Calculations on Ti8ON7 (Fm-3m) (at 300 K) with r²SCAN yield a heat-carrier mean free path (median) of 220 nm, a κ-weighted median phonon speed of 5.3 km/s and a thermal-conductivity-weighted median phonon lifetime of 29 ps.

With r²SCAN, we obtain for calcium tin nitride (Ca9Sn3N2) (P-3m1) (at 600 K) a heat-carrier mean free path (median) of 19 nm, a κ-weighted median phonon speed of 2.7 km/s and a thermal-conductivity-weighted median phonon lifetime of 6.1 ps.

Calculations on magnesium nickel oxide (MgNi4O8) (R-3m) (at 600 K) with r2SCAN+U yield a heat-carrier mean free path (median) of 36 nm, a κ-weighted median phonon speed of 4.2 km/s and a thermal-conductivity-weighted median phonon lifetime of 7.2 ps.

With r2SCAN+rVV10, we obtain for Cs2La2CeS6 (C2/m) (at 300 K) a heat-carrier mean free path (median) of 12 nm, a κ-weighted median phonon speed of 2.0 km/s and a thermal-conductivity-weighted median phonon lifetime of 7.4 ps.

Calculations on orthorhombic CrDyO3 (at 600 K) with r2SCAN+U yield a heat-carrier mean free path (median) of 38 nm, a κ-weighted median phonon speed of 3.1 km/s and a thermal-conductivity-weighted median phonon lifetime of 11 ps.

With r2SCAN+rVV10, we obtain for TlSbP2S6 (P21) (at 300 K) a heat-carrier mean free path (median) of 30 nm, a κ-weighted median phonon speed of 1.6 km/s and a thermal-conductivity-weighted median phonon lifetime of 18 ps.

Calculations on magnesium tin oxide (Mg2SnO4) (Pbam) (at 600 K) with r²SCAN yield a heat-carrier mean free path (median) of 9.1 nm, a κ-weighted median phonon speed of 4.0 km/s and a thermal-conductivity-weighted median phonon lifetime of 2.3 ps.

Calculations on barium manganese arsenide (Ba2MnAs2) (Ibam) (at 600 K) with r2SCAN+rVV10 yield a heat-carrier mean free path (median) of 12 nm, a κ-weighted median phonon speed of 1.8 km/s and a thermal-conductivity-weighted median phonon lifetime of 5.3 ps.

With r2SCAN+U, we obtain for Y2CoMnO6 (P21/c) (at 300 K) a heat-carrier mean free path (median) of 47 nm, a κ-weighted median phonon speed of 3.5 km/s and a thermal-conductivity-weighted median phonon lifetime of 10 ps.

Calculations on monoclinic SiP2O7 (P21/c) (at 600 K) with r²SCAN yield a heat-carrier mean free path (median) of 5.2 nm, a κ-weighted median phonon speed of 3.4 km/s and a thermal-conductivity-weighted median phonon lifetime of 1.5 ps.

With r²SCAN, we obtain for Yb2FeS4 (Fd-3m) (at 300 K) a heat-carrier mean free path (median) of 130 nm, a κ-weighted median phonon speed of 2.3 km/s and a thermal-conductivity-weighted median phonon lifetime of 46 ps.

Calculations on manganese zirconium selenide (MnZrSe4) (C2/m) (at 300 K) with r2SCAN+rVV10 yield a heat-carrier mean free path (median) of 41 nm, a κ-weighted median phonon speed of 2.1 km/s and a thermal-conductivity-weighted median phonon lifetime of 17 ps.

Calculations on HfSrGe2O7 (C2) (at 300 K) with r²SCAN yield a heat-carrier mean free path (median) of 19 nm, a κ-weighted median phonon speed of 2.8 km/s and a thermal-conductivity-weighted median phonon lifetime of 5.6 ps.

With r²SCAN, we obtain for antifluorite K2O (at 300 K) a heat-carrier mean free path (median) of 10 nm, a κ-weighted median phonon speed of 2.9 km/s and a thermal-conductivity-weighted median phonon lifetime of 3.2 ps.

With r2SCAN+U, we obtain for barium calcium chromium oxide (Ba2CaCr2O6) (I4/mmm) (at 600 K) a heat-carrier mean free path (median) of 11 nm, a κ-weighted median phonon speed of 2.8 km/s and a thermal-conductivity-weighted median phonon lifetime of 4.0 ps.

With r²SCAN, we obtain for lanthanum aluminum oxide (LaAlO3) (Imma) (at 300 K) a heat-carrier mean free path (median) of 4.4 nm, a κ-weighted median phonon speed of 3.8 km/s and a thermal-conductivity-weighted median phonon lifetime of 1.1 ps.

Calculations on IrNiTeO6 (P-31c) (at 600 K) with r2SCAN+U yield a heat-carrier mean free path (median) of 20 nm, a κ-weighted median phonon speed of 2.9 km/s and a thermal-conductivity-weighted median phonon lifetime of 6.0 ps.

With r²SCAN, we obtain for Al2Ca5Si2N8 (Pbcn) (at 600 K) a heat-carrier mean free path (median) of 14 nm, a κ-weighted median phonon speed of 4.4 km/s and a thermal-conductivity-weighted median phonon lifetime of 3.1 ps.

Calculations on gallium chromium sulfide (GaCrS3) (C2/c) (at 600 K) with r²SCAN yield a heat-carrier mean free path (median) of 90 nm, a κ-weighted median phonon speed of 3.4 km/s and a thermal-conductivity-weighted median phonon lifetime of 22 ps.

With r²SCAN, we obtain for zinc arsenide (ZnAs2) (P21/c) (at 300 K) a heat-carrier mean free path (median) of 200 nm, a κ-weighted median phonon speed of 2.2 km/s and a thermal-conductivity-weighted median phonon lifetime of 74 ps.

Calculations on 3C-RuBaO3 (at 300 K) with r²SCAN yield a heat-carrier mean free path (median) of 14 nm, a κ-weighted median phonon speed of 3.2 km/s and a thermal-conductivity-weighted median phonon lifetime of 5.8 ps.

With r2SCAN+U, we obtain for nickel fluoride (NiF3) (R-3) (at 600 K) a heat-carrier mean free path (median) of 17 nm, a κ-weighted median phonon speed of 3.6 km/s and a thermal-conductivity-weighted median phonon lifetime of 4.5 ps.

With r2SCAN+rVV10, we obtain for barium gadolinium chloride (Ba2GdCl7) (P21/c) (at 300 K) a heat-carrier mean free path (median) of 12 nm, a κ-weighted median phonon speed of 1.8 km/s and a thermal-conductivity-weighted median phonon lifetime of 5.3 ps.

With r2SCAN+rVV10, we obtain for magnesium zinc selenide (MgZnSe2) (Pmn21) (at 300 K) a heat-carrier mean free path (median) of 86 nm, a κ-weighted median phonon speed of 2.0 km/s and a thermal-conductivity-weighted median phonon lifetime of 45 ps.